Computed values

formula	symmetry	case	functional	remark	surface formation energy [J/m2]
CaIn₂LaPt₄ (112̄0)	P6̄m2	4.6 Å thin film	HSE06 hybrid DFT	doubtful: it includes the strain energy of another functional's geometry	1.02
Al₃As₄In (112̄0)	P3m1	6.1 Å thin film	HSE06 hybrid DFT	-	0.68
InTa₃ (110)	P4/mmm	12.1 Å thin film	DFT-LDA	doubtful: it includes the strain energy of another functional's geometry	2.22
ScZn₆Zr₂ (101̄0)	P6/mmm	19.2 Å thin film	DFT (PBEsol)	-	1.84
MgHgO2	C2/c	(001) surface, 10.7 Å film	HSE06 hybrid DFT	-	0.26
Pt2Cu13	P-1	(010) surface, 10.7 Å film	r2SCAN meta-GGA	-	1.97
VPtGa	I4mm	(100) surface, 9.7 Å film	DFT-LDA	doubtful: it includes the strain energy of another functional's geometry	2.36
Cr₂FeSe₄ (010)	C2/m	7.2 Å thin film	HSE12	doubtful: it includes the strain energy of another functional's geometry	0.80
MoNi₃ (101̄0)	P6₃/mmc	8.7 Å thin film	SevenNet-l3i5 (machine-learned potential)	-	2.29
Al₃GaGe₂W₃ (001)	C2	13.3 Å thin film	r²SCAN+SOC	doubtful: it includes the strain energy of another functional's geometry	2.04
Ba₂MnO₆Po (110)	Fm3̄m	11.6 Å thin film	r²SCAN+rVV10	not the ground state; doubtful: it includes the strain energy of another functional's geometry	1.35
In₃Mg₂Y (100)	Cmmm	6.8 Å thin film	MS0	doubtful: it includes the strain energy of another functional's geometry	0.89
Nb₃Ta₄ (0001)	R3̄m	19.8 Å thin film	r2SCAN meta-GGA	-	2.85
Ag₃Al (001)	C2/c	11.7 Å thin film	DFT-LDA	doubtful: it includes the strain energy of another functional's geometry	1.13
GaLa₃O (110)	C2/m	12.4 Å thin film	r2SCAN meta-GGA	-	0.86
RuIn3	P42/mnm	(100) surface, 7.0 Å film	r²SCAN+rVV10	doubtful: it includes the strain energy of another functional's geometry	1.66
GeIn₂Te₆ (010)	C2/c	13.4 Å thin film	SevenNet-0 (machine-learned potential)	-	0.07
Ca₃Pt₄Si₂ (010)	C2/m	8.5 Å thin film	r²SCAN+SOC	-	1.18
Ga₂MgTe₄ (101)	I4̄2m	21.4 Å thin film	r²SCAN+rVV10	doubtful: it includes the strain energy of another functional's geometry	0.43
Fe₄Rh₅Zn (110)	P4/mmm	6.3 Å thin film	HSE06 hybrid DFT	doubtful: it includes the strain energy of another functional's geometry	2.16
Ge₆Ir₄La (001)	I4̄2m	13.4 Å thin film	r²SCAN+SOC	-	1.20
AgLaO (100)	P4/nmm	12.0 Å thin film	HISS+SOC	doubtful: it includes the strain energy of another functional's geometry	0.74
CsLiPbSe₂ (001)	C2/m	9.8 Å thin film	r2SCAN meta-GGA	-	0.13
Mg₂Pd₃Zn₄ (100)	C2/m	8.3 Å thin film	DFT (PBEsol)	-	1.44
B1 neodymium(III) nitride (110)	-	8.8 Å thin film	PET-OMat-S (machine-learned potential)	-	1.68
Ge₅Y₂ (100)	Pmmn	3.9 Å thin film	DFT (PBEsol)	-	0.97
AlGa₂LaPt (100)	Imm2	8.5 Å thin film	HSE06 hybrid DFT	doubtful: it includes the strain energy of another functional's geometry	1.32
Ga₂NP (110)	Pmc2₁	12.1 Å thin film	PET-OMAD-S (machine-learned potential)	-	0.74
AlCu₃ (112̄0)	P3m1	4.0 Å thin film	PET-MAD-S 1.6 (machine-learned potential)	-	1.66
O₈Sr₂Zr₃ (110)	C2/m	16.9 Å thin film	DFT-LDA	doubtful: it includes the strain energy of another functional's geometry	1.23
AuLaSiZn₂ (100)	Imm2	12.7 Å thin film	HSE06 hybrid DFT	doubtful: it includes the strain energy of another functional's geometry	1.23
In₂PSb (110)	I4̄2d	4.4 Å thin film	rMS-RPBEl	doubtful: it includes the strain energy of another functional's geometry	0.31